DFT results

Formula; Symmetry; System; Functional; Remark; Result
α-cristobalite SiO2(101) surface with 4.9 single silanol groups per nm²; -; band of the O-H stretch of weakly hydrogen-bonded OH bonded to Hf and Si (one mode per cell) at the reacting site after the step Al-O-H* + HfCl4 → Al-O-HfCl3* + HCl (earlier: AlMe3 monomer binds at O-H and loses Me as CH4, then H2O replaces the grafted group's Me with OH, releasing CH4 (twice)), 1.6 nm² cell; rev-vdW-DF2; "such values missed their lab check in r2SCAN+rVV10; the product may have lower forms"; harmonic wavenumber 3283 cm-1
amorphous InGaZnO4 with 6.9 OH/nm²; -; gain peak (mostly the O-H stretch of hydrogen-bonded OH bonded to two Zn) in the infrared difference spectrum (after less before, reacting groups only, field normal to the surface, 20 cm-1 line width) of the step O-MoO2Cl* + H2O → O-MoO2(OH)* + HCl (earlier: MoO2Cl2 binds at O-H and loses Cl as HCl), 1.2 nm² cell; r²SCAN+rVV10; "such values missed their lab check in r2SCAN+rVV10; one small patch, and a learned potential made the glass; the product may have lower forms"; harmonic wavenumber 3743 cm-1
(0001) surface of β-Si3N4 bearing 6.0 NH2 and 6.0 NH per square nanometer; -; band of the wag of NH2 bonded to Hf and Si (one mode per cell) at the reacting site after the step N-Hf(NH2)(NMe2)2* + NH3 → N-Hf(NH2)2(NMe2)* + HNMe2 (earlier: Hf(NMe2)4 binds at N-H and loses NMe2 as HNMe2, then NH3 replaces the grafted group's NMe2 with NH2, releasing HNMe2), 1.5 nm² cell; rev-vdW-DF2; "such values missed their lab check in r2SCAN+rVV10; the product may have lower forms"; harmonic wavenumber 800 cm-1
Si(001)-2×1 with adsorbed H on all spectator sites; -; "band of the wag of NH2 bonded to Ge (mixed with the Ge-N stretch of NH2 bonded to Ge; one mode per cell) at the reacting site after the step NH3(g) → NH2* + H* (at the two atoms of one dimer (bare Ge and bare Ge)), 2.4 nm² cell"; DFT (PBEsol); the product may have lower forms; harmonic wavenumber 506 cm-1
wurtzite GaN; P63mc; B on Ga's site next to S on N's site, charge +1, Cs symmetry, local vibrational mode: the 8th highest of 8, mostly of atoms other than the defect's B, in a phonon gap; DFT (r2SCAN); its lab check passed, but had no case like this; "harmonic wavenumber 389 cm-1; harmonic wavenumber (³⁴S in place of ³²S at an S 2.09 Å from the defect's B) 381 cm-1"